1. Pb5MgSe2Te4 (space group P3m1): rev-vdW-DF2 harmonic mean of the directional hole effective masses 0.219 m_e
2. N (space group P-1), -1.5% [010] uniaxial strain: rev-vdW-DF2 (remark: doubtful) harmonic mean of the directional hole effective masses 5.070 m_e
3. K2SiBr6 (space group I4/m): LAK (remark: doubtful) harmonic mean of the directional hole effective masses 1.320 m_e
4. C5H4N2O2 (space group P21/m), -3% [010] uniaxial strain: HSE06+D3 (remark: doubtful) harmonic mean of the directional hole effective masses 6.484 m_e